Task: estimate the r²SCAN result for polarite (PdBi).
Answer: magnetic moment 0.00 μB/atom

Q: What does r²SCAN give for HfTi₃C₄ (Pm3̄m)?
A: The magnetic moment is 0.00 μB/atom.

Q: What does r²SCAN give for Ag₇Nb₈O₂₄ (R3)?
A: The magnetic moment is 0.03 μB/atom.

Task: estimate the HSE result for CdZnO₂ (R3̄m).
Answer: magnetic moment 0.00 μB/atom